GaN, Rh-for-Ga substitution, charge 0, spin 1, about C3v symmetry, nucleus: Ga with 4 N at 1.94 to 1.96 Å, 3.15 Å from the atom with the most spin, mean of 3 alike by DD-PBE0 on HSE06 geometries (remark: the isotropic part lacks core polarization) => A_iso(⁶⁹Ga) -11.9 MHz, anisotropic part (A∥ − a_iso)/2 of the ⁶⁹Ga hyperfine interaction 0.59 MHz